Crystal & Symmetry & System & Method & Remark & Result \\
\hline
AgPd2Sc4 & - & (0001)-oriented film, ~15 Å thick, indexed on the ordered crystal's axes & r²SCAN & - & density of states within about 0.2 eV of the Fermi level 0.868 states/eV per atom \\
RbK2NbO4 & I-42m & - & SevenNet-l3i5 (machine-learned potential) & - & elastic constant C44 15.17 GPa; Poisson's ratio (Hill average) 0.374; longitudinal speed of sound in a polycrystal 3.950 km/s; transverse speed of sound in a polycrystal 1.774 km/s; elastic Debye temperature 209.5 K \\
rhombohedral Ga5N3P2 & R3m & - & mBEEF & - & density of states within about 0.4 eV of the Fermi level 0.043 states/eV per atom \\
orthorhombic CoPt2 & Cmcm & (001) facet, 3.8 Å thick film & optPBE-vdW & - & net moment 0.9 μB/atom \\
hexagonal Ni12P7U2 & P-6 & - & r²SCAN & - & density of states within about 0.4 eV of the Fermi level 0.775 states/eV per atom; spin polarisation near the Fermi level 19.94 %; largest spin moment on one atom 2.053 μB \\
rhombohedral Cd3Mg2S4Te & R3m & - & r²SCAN+rVV10 & - & volume 26 Å³/atom \\
In3GaP2As2 & R3m & Ge substituting for As (site 3 of 4), 1 in 12 & mBEEF & doubtful: it includes the strain energy of another functional's geometry & substitution energy 1.5 eV \\
tetragonal Al2LaZn2 & I4/mmm & Ga_Al center, 1-in-10 replacement & HSE06 & - & density of states within about 0.4 eV of the Fermi level 0.247 states/eV per atom \\
trigonal Al7Zn2 & P-31m & - & MACE-MPA-0 (machine-learned potential) & - & lowest optical phonon at the zone centre (negative if imaginary) 83.41 cm⁻¹ \\
orthorhombic Si13Sn & Imm2 & Sn_i (q = 0) center, supercell size: 28 atoms, chemical potential limit: Si-rich & AM05 & doubtful: it includes the strain energy of another functional's geometry & defect formation energy 2.3 eV \\
tetragonal dizirconium silicide & I4/mmm & (100) facet, 5.8 Å thick film & SG4 & - & density of states within about 0.2 eV of the Fermi level 1.130 states/eV per atom \\
cubic AgBiIn & F-43m & V_Bi (q = 0) center, periodic cell with 24 atoms & PBEsol & - & density of states within about 0.4 eV of the Fermi level 0.470 states/eV per atom \\
tetragonal Ir2TaZr & P4/mmm & - & PBEsol & - & lowest optical phonon at the zone centre (negative if imaginary) 87.03 cm⁻¹ \\
monoclinic Al3As7Ga5Sb & Pm & Sn_Al center (site 1 of 3), 1-in-6 replacement & PET-MAD-S 1.6 (machine-learned potential) & - & substitution energy 1.3 eV \\
FeNi5P & P4/mmm & neutral Ni vacancy (11-fold site), 28-atom cell & PBEsol & - & density of states within about 0.4 eV of the Fermi level 0.669 states/eV per atom; spin polarisation near the Fermi level -30.88 %; net spin moment of the cell 18.65 μB; largest spin moment on one atom 3.084 μB \\
monoclinic ClN5S5 & C2/c & C_N center (site 1 of 3), 1-in-20 replacement & r²SCAN+D3(BJ) & - & substitution energy 2.2 eV \\